First-principles data

Task: estimate the HISS+SOC result for WMo2S2Se4 (Cm).
Answer: computed band gap 1.5 eV